| crystal | case | functional | remark | result |
|---|---|---|---|---|
| breaking of the Si–O bond in the SiO2 model compound Si(OSiH3)2F-OSiH3 by HF combined with HCl under aqueous conditions | extra explicit H2O: 3, etchant: 1 mol/L, preassociated, mechanism: associative | LC-ωPBE-D3(BJ)/SMD//B3LYP-D4 | this method missed its lab check | reactant-complex free energy at 25 °C, referenced to the free reactants 26.5 kJ/mol; ΔG at 25 °C from the separated reactants to the first transition state (Si–F bond formation with hydrogen transfer) 65.3 kJ/mol; relative Gibbs energy of intermediate 1 (adduct, 25 °C, separated reactants = 0) 53.4 kJ/mol; TS2 free energy referenced to the free reactants (H-transfer step, T = 25 °C) 53.2 kJ/mol; relative free energy at 25 °C of the adduct formed as the second intermediate, with the sum of the isolated reactants set to zero 49.2 kJ/mol; free energy of the product complex with respect to the isolated reactants at 25 °C 32.0 kJ/mol |
| cleavage of the Si–O bond in Si(OSiH3)(CH3)2-OSiH3, a molecular model of low-k organosilicate glass, by aqueous H3PO4 | 1 M etchant, +3 explicit H2O, direct reaction, no adduct formed | LC-ωPBE-D3(BJ)/SMD//B3LYP-D4 | this method missed its lab check | reactant-complex free energy at 25 °C, referenced to the free reactants 29.5 kJ/mol; free energy of activation (ΔG‡) measured from the separate reactants for replacing one Si-O bond by a new Si-O bond with 4 hydrogen transfers at 25 °C 91.7 kJ/mol; free energy of the product complex with respect to the isolated reactants at 25 °C 17.8 kJ/mol |